At the PBEsol level, PbSb2O6-type CaSb2O6 in P-31m shows a calculated Eg^dir of 3.106 eV. According to rev-vdW-DF2, a sheet of WMoO6 in Pm (1 layer) has a cleavage energy of 0.3 J/m^2.